Simulation summary

## V$_6$GeAs (space group Pm$\bar{3}$, No. 200)
DFT (LDA) results
DOS within ~0.2 eV of E$_F$: 1.179 states/eV per atom